Zr<sub>5</sub>C<sub>3</sub>N<sub>2</sub> [C2/m, no. 12] was studied in PBEsol, where its electronic density of states near the Fermi level (within about 0.4 eV) equals 0.238 states/eV per atom.
Within PBEsol, the point defect Bi<sub>Ge</sub> in ZrNiGe [P4/nmm, no. 129] (site fraction 1/8) is found to have an electronic density of states near the Fermi level (within about 0.4 eV) of 0.570 states/eV per atom.
Within PBEsol, the neutral point defect N<sub>i</sub> in MoCo<sub>8</sub> [I4/mmm, no. 139] (27-atom simulation cell) is found to have an electronic density of states near the Fermi level (within about 0.4 eV) of 1.207 states/eV per atom, an electron spin polarization in an energy window around E<sub>F</sub> of -34.83 %, a net spin magnetisation per cell of 26.12 μB and a maximum site-projected spin moment of 1.330 μB.
Within N12, RhNiAl [Fmmm, no. 69] (remark: doubtful: it relaxed to a cell whose proportions differ from the given one's by over 8%) is found to have an electronic density of states near the Fermi level (within about 0.4 eV) of 0.756 states/eV per atom.
Within HSE06, HfCoNiZn [F-43m, no. 216] is found to have an electronic density of states near the Fermi level (within about 0.4 eV) of 0.539 states/eV per atom.
The point defect Fe<sub>Co</sub> in Ru<sub>6</sub>CoCuAl<sub>8</sub> [P4/mmm, no. 123] (site fraction 1/4) was studied in PBEsol, where its electronic density of states near the Fermi level (within about 0.4 eV) equals 0.611 states/eV per atom, its electron spin polarization in an energy window around E<sub>F</sub> equals -8.13 % and its maximum site-projected spin moment equals 2.144 μB.
Within WC, a cadmium-on-magnesium substitution (Cd_Mg) (next to 12 Mg) in hexagonal Mg14YMn [P-6m2] (substitution level 1/42) is found to have an electronic density of states near the Fermi level (within about 0.4 eV) of 0.551 states/eV per atom, an electron spin polarization in an energy window around E<sub>F</sub> of -17.38 %, a net spin magnetisation per cell of 12.83 μB and a maximum site-projected spin moment of 4.085 μB.
The point defect Si<sub>Pt</sub> in B20 PtAl [P2<sub>1</sub>3, no. 198] (3.12% Si-doped) was studied in r2SCAN, where its electronic density of states near the Fermi level (within about 0.4 eV) equals 0.148 states/eV per atom.
The point defect Ag<sub>Mg</sub> in MgCu<sub>3</sub>Ga<sub>2</sub> [P6<sub>3</sub>/mmc, no. 194] (site fraction 1/6) was studied in LDA, where its electronic density of states near the Fermi level (within about 0.4 eV) equals 0.265 states/eV per atom.
Within r2SCAN+SOC, Sc<sub>3</sub>Pt<sub>3</sub>CuGe<sub>2</sub> [P31m, no. 157] is found to have an electronic density of states near the Fermi level (within about 0.4 eV) of 0.485 states/eV per atom.
Within PBEsol, NiPdTi2 [Pm] is found to have an electronic density of states near the Fermi level (within about 0.4 eV) of 1.096 states/eV per atom.
Within optB88-vdW, Cs<sub>2</sub>AuCdO [P-1, no. 2] is found to have an electronic density of states near the Fermi level (within about 0.4 eV) of 0.198 states/eV per atom.
The neutral point defect V<sub>Ba</sub> (4-fold site) in Ba<sub>8</sub>IrO<sub>2</sub> [P-1, no. 2] (33-atom simulation cell) was studied in HISS, where its electronic density of states near the Fermi level (within about 0.4 eV) equals 0.707 states/eV per atom.
VIr [C2/m, no. 12] was studied in r2SCAN, where its electronic density of states near the Fermi level (within about 0.4 eV) equals 1.028 states/eV per atom.
Within HSE06, Ni<sub>5</sub>In<sub>2</sub>Sn [Cmmm, no. 65] (remark: doubtful: the average over energy may be far from the value at the Fermi level itself, and can even change the other way) is found to have an electronic density of states near the Fermi level (within about 0.4 eV) of 0.383 states/eV per atom.
Within PBEsol, the point defect Ag<sub>Cu</sub> (next to 8 Cu) in Pd<sub>3</sub>Cu<sub>4</sub> [R-3, no. 148] (site fraction 1/16) (remark: doubtful) is found to have an electronic density of states near the Fermi level (within about 0.4 eV) of 0.599 states/eV per atom.